LaYO2(O2) (Cm) by DFT-HSE06 → HSE06 lattice thermal conductivity in the a direction at room temperature from the phonon BTE 8.09 W/(m·K), κ_lat along the b axis at room temperature from the phonon Boltzmann equation in HSE06 7.88 W/(m·K), c-axis κl at room temperature obtained by solving the BTE at the HSE06 level 6.03 W/(m·K), phonon MFP at 50% of cumulative κL at room temperature from the HSE06 Boltzmann transport equation 27.7 nm, average lattice thermal conductivity without isotope scattering at room temperature from the Boltzmann transport equation using HSE06 7.38 W/(m·K), four-phonon scattering fraction for heat-carrying phonons at room temperature (BTE, HSE06) 5.4 %
Ca3Al2O6 (I4/mmm) by DFT-HSE06 → HSE06 lattice thermal conductivity in the a direction at room temperature from the phonon BTE 7.88 W/(m·K), κ_lat along the b axis at room temperature from the phonon Boltzmann equation in HSE06 7.88 W/(m·K), c-axis κl at room temperature obtained by solving the BTE at the HSE06 level 4.30 W/(m·K), phonon MFP at 50% of cumulative κL at room temperature from the HSE06 Boltzmann transport equation 4.5 nm, average lattice thermal conductivity without isotope scattering at room temperature from the Boltzmann transport equation using HSE06 6.71 W/(m·K), four-phonon scattering fraction for heat-carrying phonons at room temperature (BTE, HSE06) 15.5 %
AgZn2AlS4 (I-42m) by DFT-HSE06 → HSE06 lattice thermal conductivity in the a direction at room temperature from the phonon BTE 5.61 W/(m·K), κ_lat along the b axis at room temperature from the phonon Boltzmann equation in HSE06 5.61 W/(m·K), c-axis κl at room temperature obtained by solving the BTE at the HSE06 level 4.12 W/(m·K), phonon MFP at 50% of cumulative κL at room temperature from the HSE06 Boltzmann transport equation 156.9 nm, average lattice thermal conductivity without isotope scattering at room temperature from the Boltzmann transport equation using HSE06 5.21 W/(m·K), four-phonon contribution to the total scattering rate of heat-carrying phonons at room temperature (HSE06) 21.5 %
ErZnAsO (P4/nmm) by DFT-HSE06 → HSE06 lattice thermal conductivity in the a direction at room temperature from the phonon BTE 6.96 W/(m·K), κ_lat along the b axis at room temperature from the phonon Boltzmann equation in HSE06 6.96 W/(m·K), c-axis κl at room temperature obtained by solving the BTE at the HSE06 level 2.42 W/(m·K), phonon MFP at 50% of cumulative κL at room temperature from the HSE06 Boltzmann transport equation 16.1 nm, average lattice thermal conductivity without isotope scattering at room temperature from the Boltzmann transport equation using HSE06 5.48 W/(m·K), four-phonon scattering fraction for heat-carrying phonons at room temperature (BTE, HSE06) 9.2 %